DFT results

1. TaV₈Mo (space group No. 12): r2SCAN mass per unit volume 8.127 g/cm³, average distance from each atom to its closest neighbor 2.530 angstrom, length of lattice vector a 12.47 angstrom, b 4.272 angstrom, cell length c 5.305 angstrom, interaxial angle β in the conventional cell 98.20 °
2. PtTa2Te5Se (space group Cm): r2SCAN+rVV10 mass per unit volume 8.768 g/cm³, average distance from each atom to its closest neighbor 2.664 angstrom, length of lattice vector a 13.67 angstrom, b 3.558 angstrom, cell length c 11.21 angstrom, interaxial angle β in the conventional cell 117.7 °
3. Al4P3N (space group Pm-3m): r2SCAN mass per unit volume 3.131 g/cm³, average distance from each atom to its closest neighbor 2.424 angstrom, length of lattice vector a 4.848 angstrom, average distance d_avg from N to the 6 nearest atoms 2.424 angstrom, average distance d_avg from P to the 6 nearest atoms 2.424 angstrom
4. Sr₂Zn₂BiAsF₂ (space group No. 74): HSE06 mass per unit volume 6.104 g/cm³, average distance from each atom to its closest neighbor 2.575 angstrom, length of lattice vector a 6.007 angstrom, b 6.040 angstrom, cell length c 18.83 angstrom, average distance d_avg from Bi to the 4 nearest atoms 2.798 angstrom
5. Co₂NiPt₇Cu₆ (space group No. 1): PBEsol mass per unit volume 15.47 g/cm³, average distance from each atom to its closest neighbor 2.520 angstrom, length of lattice vector a 4.636 angstrom, b 5.388 angstrom, cell length c 9.010 angstrom, average distance d_avg from Ni to the 12 nearest atoms 2.695 angstrom
6. RbK₂Nb₃O₉ (space group No. 156): HSE06 mass per unit volume 4.918 g/cm³, average distance from each atom to its closest neighbor 2.049 angstrom, length of lattice vector a 5.704 angstrom, cell length c 7.025 angstrom, average distance d_avg from K to the 12 nearest atoms 2.857 angstrom, average distance d_avg from Rb to the 12 nearest atoms 2.866 angstrom
7. HfZrNi₁₂Sb₂ (space group No. 139): r2SCAN mass per unit volume 10.01 g/cm³, average distance from each atom to its closest neighbor 2.606 angstrom, length of lattice vector a 5.245 angstrom, cell length c 14.69 angstrom, average distance d_avg from Hf to the 12 nearest atoms 2.613 angstrom, average distance d_avg from Zr to the 12 nearest atoms 2.622 angstrom
8. Hf₃ZrTi₂Ni₂ (space group No. 107): r2SCAN mass per unit volume 9.854 g/cm³, average distance from each atom to its closest neighbor 2.792 angstrom, length of lattice vector a 4.428 angstrom, cell length c 14.44 angstrom, average distance d_avg from Hf to the 13 nearest atoms 2.968 angstrom, average distance d_avg from Zr to the 13 nearest atoms 2.986 angstrom
9. Ni₃PtO₈ (space group No. 164): r2SCAN+rVV10 mass per unit volume 6.828 g/cm³, average distance from each atom to its closest neighbor 1.888 angstrom, length of lattice vector a 5.749 angstrom, cell length c 4.241 angstrom, average distance d_avg from Ni to the 6 nearest atoms 1.882 angstrom, average distance d_avg from Pt to the 6 nearest atoms 1.993 angstrom
10. V₅Sn (space group No. 65): r2SCAN mass per unit volume 7.133 g/cm³, average distance from each atom to its closest neighbor 2.554 angstrom, length of lattice vector a 4.349 angstrom, b 12.49 angstrom, cell length c 3.201 angstrom, average distance d_avg from V to the 8 nearest atoms 2.649 angstrom
11. BAl4PSb2As2 (space group Pm): r2SCAN mass per unit volume 3.933 g/cm³, average distance from each atom to its closest neighbor 2.381 angstrom, length of lattice vector a 6.939 angstrom, b 4.005 angstrom, cell length c 16.67 angstrom, interaxial angle β in the conventional cell 98.02 °
12. K8Na3LiP4 (space group Imm2): PBEsol mass per unit volume 1.828 g/cm³, average distance from each atom to its closest neighbor 3.122 angstrom, length of lattice vector a 5.113 angstrom, b 20.65 angstrom, cell length c 8.821 angstrom, average distance d_avg from Na to the 3 nearest atoms 2.969 angstrom